We ran GGA-PBEsol on spinel zinc gallate (space group Fd-3m) and found that its highest zone-centre vibration of the computed cell is 685.5 cm⁻¹.
We ran GFN1-xTB (tight binding) on Sn3Si (space group P-4m2) and found that its highest zone-centre vibration of the computed cell is 340.9 cm⁻¹ and its energy of mixing from Si and Sn in the Fd-3m structure is 84.35 meV/atom.
We ran GGA-PBEsol on Ag2AlF5 (space group P4/mmm) and found that its highest zone-centre vibration of the computed cell is 699.8 cm⁻¹.
When cubic strontium nickel tungstate is calculated with PET-OMat-S (machine-learned potential), the highest zone-centre vibration of the computed cell is 837.6 cm⁻¹.
We ran DFT-LDA on AlGa3P4 (space group P-43m) and found that its highest zone-centre vibration of the computed cell is 438.4 cm⁻¹ and its energy of mixing from GaP and AlP in the F-43m structure is 2.386 meV/atom.
We ran PET-OMat-S (machine-learned potential) on Sn3CdZnSe5 (space group Cm) and found that its highest zone-centre vibration of the computed cell is 167.6 cm⁻¹.
We ran GGA-PBE on Ag3ClF2 (space group I4/mmm) and found that its highest zone-centre vibration of the computed cell is 278.7 cm⁻¹.
We ran GFN1-xTB (tight binding) on B2NAs (space group P3m1) and found that its highest zone-centre vibration of the computed cell is 918.3 cm⁻¹.
When In2AlGaP4 (space group Pm) is calculated with GFN1-xTB (tight binding), the highest zone-centre vibration of the computed cell is 399.5 cm⁻¹ and the energy of mixing from InAlP2 and InGaP2 in the Pmn21 structure is -18.38 meV/atom.
When Sc2O2Se (space group I4/mmm) is calculated with MACE-MPA-0 (machine-learned potential), the highest zone-centre vibration of the computed cell is 620.1 cm⁻¹.
We ran MACE-MPA-0 (machine-learned potential) on KRb3Pd6Te8 (space group C2) and found that its highest zone-centre vibration of the computed cell is 186.7 cm⁻¹ and its energy of mixing from Rb2Pd3Te4 and K2Pd3Te4 in the Fddd structure is 0.748 meV/atom.
We ran r²SCAN on lithium tetraselenophosphate (Li3PSe4) (space group I-42m) and found that its highest zone-centre vibration of the computed cell is 433.4 cm⁻¹.
When defect chalcopyrite CdAl2Se4 (space group I-4) is calculated with r²SCAN, the highest zone-centre vibration of the computed cell is 372.8 cm⁻¹.
We ran PET-MAD-S 1.6 (machine-learned potential) on In6AlGaTe8 (space group Amm2) and found that its highest zone-centre vibration of the computed cell is 309.5 cm⁻¹ and its energy of mixing from In3GaTe4 and In3AlTe4 in the Cmcm structure is 0.148 meV/atom.
When zinc-blende gallium(III) phosphide (space group F-43m) is calculated with PET-OMat-S (machine-learned potential), the highest zone-centre vibration of the computed cell is 349.1 cm⁻¹.
When Ca2Ti2O5S (space group Amm2) is calculated with GGA-PBE, the highest zone-centre vibration of the computed cell is 819.3 cm⁻¹.
We ran GGA-PBEsol on Cs6Cu2SO (space group P-3m1) and found that its highest zone-centre vibration of the computed cell is 253.7 cm⁻¹ and its hole mass (harmonic mean over directions) is 1.378 m_e.
We ran GGA-PBEsol on AlCdZr2Ni4In2 (space group Amm2) and found that its highest zone-centre vibration of the computed cell is 255.1 cm⁻¹.
When Y3BiO4SeS (space group Amm2) is calculated with MACE-MPA-0 (machine-learned potential), the highest zone-centre vibration of the computed cell is 565.5 cm⁻¹.
When Pb2TiSnO6 (space group Fm-3m) is calculated with MACE-MPA-0 (machine-learned potential), the highest zone-centre vibration of the computed cell is 746.4 cm⁻¹.
When SiC3 (space group P-4m2) is calculated with Tersoff (force field), the highest zone-centre vibration of the computed cell is 2320 cm⁻¹.
When Li4Si2PN3 (space group Amm2) is calculated with PET-OMat-S (machine-learned potential), the highest zone-centre vibration of the computed cell is 1177 cm⁻¹.
When a sheet of Ga2SeS is calculated with MACE-MPA-0 (machine-learned potential), the highest zone-centre vibration of the computed cell is 300.4 cm⁻¹.
When ZnCdAl4O8 (space group Amm2) is calculated with SevenNet-0 (machine-learned potential), the highest zone-centre vibration of the computed cell is 701.1 cm⁻¹ and the energy of mixing from ZnAl2O4 and CdAl2O4 in the Cmcm structure is 4.888 meV/atom.